First-principles data

compound; symmetry; method; remark; formation energy [eV atom⁻¹]
Ag2HgSnS4; I-42m; BEEF-vdW; -; -0.2
RuSn2; I4/mcm; optB88-vdW; doubtful: it includes the strain energy of another functional's geometry; -0.1
WTiO4; Imm2; hybrid DFT (HSE06); -; -2.3
Ba3PtN; Pm-3m; optB88-vdW; -; -0.5
BaSr4; R-3m; OFR2; -; 0.0
LiSbSe2; R-3m; DFT (PBEsol); -; -0.6
Pb4Te2Br3Cl; Cm; DFT (LDA); doubtful: it includes the strain energy of another functional's geometry; -0.8
Hf2WTiSi4; Pmm2; rVV10; doubtful: it includes the strain energy of another functional's geometry; -0.2
Ca2Mg2SiGe; Pmc21; DFT (r2SCAN); -; -0.6
Li2TlInI4; P2/m; GAM; doubtful: it includes the strain energy of another functional's geometry; -0.9
W3Ag; Immm; r2SCAN+rVV10; doubtful: it includes the strain energy of another functional's geometry; 0.6
Au3NbSe3Te; R3m; hybrid DFT (HSE06); -; -0.4
Al2PBi; Pmc2_1; DFT (LDA); doubtful: it includes the strain energy of another functional's geometry; -0.2
Ba4Se2STe; Pmmm; hybrid DFT (HSE06); -; -2.2
Zr2NiSi; P2_1/m; DFT (r2SCAN); -; -0.7
Pd3Zn2Al; Cmmm; DFT (LDA); doubtful: it includes the strain energy of another functional's geometry; -0.7
CaIn2Cl4; C2/m; r2SCAN+rVV10; -; -1.7
Sc2Te2S; C2/c; WC; doubtful: it includes the strain energy of another functional's geometry; -1.4
CsRbLi2Cl4; Amm2; DFT (PBEsol); -; -1.9
HfMo2CN2; I4mm; MACE-MPA-0 (machine-learned potential); -; -0.7
Si5GeSn4; R3m; DFT (r2SCAN); -; 0.1
FeCo2Al4; I4/mmm; DFT (PBEsol); -; -0.4
YAg5; F-43m; DFT (PBEsol); -; -0.2
MgHg4Te5; R3m; MS1; -; -0.4